{"formula": "α-cristobalite SiO2(101) with 4.9 single silanols per nm²", "case": "etch step (*O)SiF3 + HCl(g) + NH3(g) → *OH + NH3(g) + SiClF3(g) (HCl breaking the last Si-O back bond, with NH3 as the proton's relay; once the site has reacted with 2 HF), 1.63 nm² cell", "xc": "rev-vdW-DF2//r2SCAN+rVV10", "remark": "not checked against measurements; a better way to the gas may need less", "E_des (both gaseous products together) [eV]": 1.08}
{"formula": "hydroxylated monoclinic ZrO2(001), with 7.5 bridging OH per nm²", "case": "etch step *Zr + *OH + HF(g) + HF(g) → *Zr-F + HF(g) + H2O(g) (HF turning OH into H2O, with a second HF as the proton's relay), 1.07 nm² cell", "xc": "RPBE//r2SCAN+rVV10", "remark": "not checked against measurements; a better way to the gas may need less", "E_des (both gaseous products together) [eV]": 0.74}